Computed values

- Sb_5 supported on CH3-passivated Si(111), every top-layer Si atom capped by a single CH3, lowest-energy 2D structure, lying flat: r2SCAN+rVV10 shortest Sb-Sb distance in the cluster 2.67 Å, d_min(H_surf) 3.38 Å, Bader net charge on the supported cluster (positive = electron-deficient) -0.23 e, net Hirshfeld spin moment of the cluster 0.7 μ_B, adhesion energy relative to the free cluster frozen in its supported geometry (positive = bound) 0.78 eV